{"compound": "Ti6VSb2", "space_group": "P-62m, no. 189", "system": "substitutional Pb impurity at the Sb site, 1 in every 6 substituted", "method": "r2SCAN", "substitution energy [eV]": 1.2}